Computed values

crystal, symmetry, system, method, remark, result
4H-SiC, -, "gold substituting for silicon (AuSi), at the 2b position with 4 carbon neighbors averaging 1.89 Å away, atoms exchanged with the elements in their pure form", HSE06, not checked against measurements, "defect formation energy ΔHD,q (q = -2, EF = EV) 10.57 eV; defect formation energy ΔHD,q (q = -3, EF = EV) 13.19 eV"
In2O3 (Ia-3) doped with thallium to 9.5×10²⁰ cm⁻³ (3.12% of the indium sites), -, "neutral dopants periodically arranged on sites of symmetry 2 with 6-fold oxygen coordination, undoped lattice constants from r2SCAN, SOC omitted", LAK on r²SCAN geometries, "not checked against measurements; another form is close in energy, and other methods may prefer it", ΔE on doping of the lowest split VBM level -0.002 eV; Bloch spectral weight of the lowest level of the split VBM 73 %; change in energy with doping of the next-to-lowest level arising from valence band edge splitting 0.063 eV; weight of the second-lowest split VBM level in the spectral function 22 %
OH-terminated amorphous Al2O3 (7.2 OH nm⁻²), -, "reaction O-H* + Ru(EtCp)2 → O-Ru(EtCp)* + EtCpH (Ru(EtCp)2 = bis(ethylcyclopentadienyl)ruthenium) at a full inhibitor layer of acetylacetone (enol) (bound by Hacac + OH* → C5H7O2* + H2O; 3.6 per nm²), less one molecule per cell,, 1.11 nm² surface unit cell, gas-phase pressure of 10 Pa", transition-state theory on rev-vdW-DF2//r²SCAN+rVV10, not checked against measurements; an unconfirmed saddle; one patch of a glass that a learned potential made; the slab has a lower form; with estimated vibrations, "Arrhenius activation energy for reaction from the adsorbed state (250 °C) 2.83 eV; log10 of the rate constant from the adsorbed state in s⁻¹ at 250 °C -15.4; log10 kr (reverse reaction, kr in s⁻¹) at 250 °C 10.7; log10 of the fraction of impinging molecules that react at 250 °C -28.5"
"elementary step *HCN → *CN + *H on the Si/Ti-terminated (131) facet of TiSi2 (C54 structure, a < b < c)", -, -, r²SCAN+rVV10//rev-vdW-DF2, not checked against measurements; the surface itself rearranges, ΔrE for separately adsorbed species 0.14 eV
amorphous MoO3 with 4.1 OH per nm² (a model of molybdenum's native oxide), -, "reaction RuO4 → RuO4 (which only trades O with the surface, and is left with no bond to it), 1.46 nm² cell", HSE06-D3(BJ)//r²SCAN+rVV10, "not checked against measurements; a product has no bond to the surface, and might desorb; one patch of a glass that a learned potential made", reaction energy from the separated reactants to the adsorbed products -0.41 eV
pair of neutral Kr and Hg atoms in vacuum, -, "lowest-lying state found, central collision (b = 0), energy in the centre-of-mass frame", scalar-relativistic MP2, not checked against measurements, minimum approach distance at an energy of 1000 eV 0.713 Å; minimum approach distance at an energy of 3000 eV 0.519 Å
β-Si3N4, P63/m, "Pt on Si's site, charge -3, spin 1/2, about C1 symmetry, nucleus: N with 2 Si at 1.66 to 1.67 Å and 1 Pt at 2.16 Å, 2.16 Å from the atom with the most spin", HSE06, -, ¹⁴N HFC principal value Aii (lowest in magnitude) 54.5 MHz; ¹⁴N A-tensor eigenvalue of intermediate magnitude 54.9 MHz; largest-magnitude principal component of the nitrogen-14 hyperfine interaction 80.6 MHz; core polarisation term of the ¹⁴N isotropic HFCC -7.78 MHz
CH2 adsorbed on TiN(111) with a full monolayer of NH at the next N lattice sites, -, "molecular adsorption, coverage 1.08 nm⁻²", vdW-DF2, "an idealized termination; at best metastable, as a reacted form is lower in r2SCAN+rVV10", minimum C-Ti distance between adsorbate C and surface Ti 2.16 Å
SiHBr(a) → SiH(a) + Br(a) on the W(110) facet, -, -, r²SCAN+rVV10//rev-vdW-DF2, not checked against measurements, ΔrE for separately adsorbed species -1.13 eV
diamond cubic Si, Fd-3m, "Ge on Si's site next to a vacancy of Si, net spin 1 μB at charge -1 and 0 μB at charge -2, in a metastable form at charge -1", DD-r²SCAN, -, charge-state transition level (1-/2-) referenced to the VBM 1.01 eV; charge-state transition level (1-/2-) under the CBM 0.14 eV
amorphous InZnO_x (In/Zn = 1/1), -, "In atom (bonded to 5 O; to 6 O without the defect; 3.19 Å from the defect) at an O vacancy holding two H (charge +2; as one H on metal and a hydroxyl; the missing O was bonded to 4 In; nearest metals In at 2.0 Å, In at 2.1 Å, In at 2.4 Å, In at 2.6 Å and In at 3.5 Å)", r2SCAN, "such values missed their lab check, which had only other elements; a learned potential made the glass; the sign means little, as η is near 1", quadrupole coupling constant C_Q of ¹¹⁵In -145 MHz; asymmetry ηQ of the quadrupole coupling tensor 1
gaseous MgH(OMe), -, name: hydrido(methoxo)magnesium, r²SCAN-D4//ωB97X-D3(BJ), not checked against measurements, ionisation energy (vertical) 9.22 eV; first adiabatic ionization energy 8.97 eV; AEA 0.36 eV; vertical electron detachment energy of the anion 0.89 eV
a-Si4O5N2, -, "reaction Si-N + NH3 → Si-NH2 + H-N of one molecule with one Si-N bond, single representative site, d(Si–N) = 1.76 Å, attacked Si coordination: 3 O + 1 N, leaving N coordination: 3 Si, ∠Si–N–Si = 111° and 119° to the breaking bond", rev-vdW-DF2 on r²SCAN+rVV10 geometries, "barely checked against measurements; a learned potential made the glass; probably about 0.2 eV too low, to judge by coupled cluster on molecules; a higher saddle may lie on the way", relative TS energy ΔETS (w.r.t. the gas-phase reactant and guest-free glass) 2.48 eV; barrier to reaction from the molecule's energetically most favourable state beside the bond 2.42 eV
the gas-phase reaction cyclo[C(O)CH2CHCHCHCHCHCH] → cyclo[C(O)CHCHCHCHCHCHCH] + H, -, -, a collision-limit estimate on ωB97M-V//PBE0-D3(BJ) with Lindemann falloff, "not checked against measurements; a species has a lower, rearranged form", "log₁₀ kub (s⁻¹), upper bound at T = 300 °C and p(N2) = 100 Pa -16.9"
pair of neutral Sr and Bi atoms in vacuum, -, lowest-energy spin-unrestricted solution found, scalar-relativistic r²SCAN, -, ⟨S²⟩ at 0.8 Å 0.75; ⟨S²⟩ at 0.9 Å 0.75; ⟨S²⟩ at 1 Å 0.75; ⟨S²⟩ at 1.1 Å 0.75; ⟨S²⟩ at 1.2 Å 0.75; ⟨S²⟩ at 1.3 Å 0.75
cubic In2O3, -, "interstitial manganese (Mn_i) diffusion, path: the lowest for long-range travel, charge +3", r2SCAN, depends on the cell's size; a rival form or path lies close; the supercell may bias an open shell's anisotropy; not checked against measurements, "dE_m/dε for in-plane biaxial strain, (001) plane (ε > 0 in tension, min. over orientations) -67 meV/%; dE_m/dε for in-plane biaxial strain, (001) plane (ε > 0 in tension, max. over orientations) -44 meV/%; smallest signed change in migration barrier per unit tensile strain over all orientations, uniaxial stress along [110] -33 meV/%; maximum strain derivative of the migration barrier over orientations, uniaxial stress along [110] (tensile strain positive) 3 meV/%"